{"formula": "ordered CdS₀.₈Se₀.₂", "sg": "R-3m, no. 166", "case": "(11-20) face, film thickness 7.7 Å", "xc": "r²SCAN", "electron affinity (EA) [eV]": 4.73}
{"formula": "ordered GaSe₀.₅S₀.₅", "case": "substitutional Sb impurity at the Se site in a sheet, 1 out of 8", "xc": "HISS", "remark": "doubtful", "electron affinity (EA) [eV]": 5.40}